Calculated properties

compound  symmetry  system  theory  remark  result
removal of SiH$_{3}$ from gaseous Mg(SiH$_{3}$)Cl to leave MgCl  -  -  ωB97M-V//ωB97X-D3(BJ)  not checked against measurements  D_0 2.62 eV
IrF6 adsorbed on Ir(111) precovered with 7.8 Si per nm²  -  1.03 nm² cell  optB88-vdW//rev-vdW-DF2  the same calculation in rev-vdW-DF2 missed its lab check on clean surfaces; the surface itself rearranges; an adsorbed state may be short-lived; it may split as it lands  adsorption energy E$_{ads}$ (negative = bound) -4.72 eV
amorphous SiO$_{2}$ surface bearing 4.1 OH groups per nm²  -  (ethylcyclopentadienyl)(pyrrolyl)ruthenium adsorbed on a full inhibitor layer of bis(dimethylamino)dimethylsilane (bound by SiMe2(NMe2)2 + H* → SiC4H12N* + C2H7N; 2.1 per nm²), 1.45 nm² periodic slab, gas held at 10 Pa  transition-state theory on rev-vdW-DF2//r2SCAN+rVV10  not checked against measurements; one patch of a glass that a learned potential made; the slab has a lower form; with estimated vibrations  log10 θ$_{eq}$ of the intact molecule at 250 °C, neglecting reactions -8.9
molybdenum monophosphide (MoP)  P$\bar{6}$m2, hexagonal  freestanding 1.75 nm thick membrane with (0001) surface orientation, made, 11 atomic layers, Mo-terminated on both sides, T = 300 K, transport along [1$\bar{1}$00]  RPBE on rescaled r2SCAN geometries  not checked against measurements  G$_{ball}$/W (ΔE$_{F}$ = -0.2 eV) 15.2 G₀/nm; G$_{ball}$/W (ΔE$_{F}$ = -0.1 eV) 14.0 G₀/nm; G$_{ball}$/W (ΔE$_{F}$ = +0.1 eV) 12.5 G₀/nm; G$_{ball}$/W (ΔE$_{F}$ = +0.2 eV) 13.0 G₀/nm
wurtzite-phase Al$_{0.67}$Sc$_{0.33}$N(0001) layer between two platinum (111) contacts held at the same potential  -  8 cation planes thick, ordered alloy with zigzag chains of the rarer cation, fcc Pt strained to fit the film, abrupt single-domain model, with 2/3 N added for each outermost cation at its top interface, polarized toward the top interface  r2SCAN+rVV10  not checked against measurements; includes any change in the interface's reconstruction  nitridation energy of the stoichiometric interface (relative to N$_{2}$ at 0 K, uncorrected) 0.53 eV per N added
zirconium disilicide (ZrSi$_{2}$)  Cmcm, orthorhombic  vacancy on the zirconium sublattice (V$_{\mathrm{Zr}}$)  GGA-PBEsol  the same calculation in r2SCAN missed its lab check on diffusion in compounds; a lower path may exist  energy barrier for migration in the a direction, E$_{m}$ 5.13 eV; Q$_{a}$ (E$_{f}$ + E$_{m}$), stoichiometric crystal at 300 °C 6.39 eV; migration barrier along c 5.31 eV; activation enthalpy for diffusion parallel to c, ΔH$_{f}$ + ΔH$_{m}$, at stoichiometry and 300 °C 6.57 eV
Si(100)-(2×1) slab with one OH at the same end of every dimer in a row and one H at the opposite end  -  B atom (bonded to 3 F, and to O of the surface) of intact adsorbed BF3, adsorbate coverage of 0.85 per nm²  HSE06 ΔSCF on r2SCAN+rVV10 geometries  its lab check passed, but had no case like this  boron 1s ionisation energy referred to the adsorbate-free surface's vacuum level after calibration against a single measured line 198.98 eV
slab model of the tetragonal HfO$_{2}$ (101) surface (P42/nmc, free-standing, 5 cation layers)  -  indexed using lattice constants 3.6 × 3.6 × 5.2 Å, O-to-N exchange, 1 × (3 O out, 2 N in) per face per lateral cell of 45 Å²  r2SCAN+rVV10  not checked against measurements; it may have no barrier to the lower form; only metastable  average net cation charge from Bader analysis in cation layer 1 from the surface, mean of both surfaces 2.58 e; average net cation charge from Bader analysis in cation layer 2 from the surface, mean of both surfaces 2.63 e; average net cation charge from Bader analysis in cation layer 3 from the surface, mean of both surfaces 2.68 e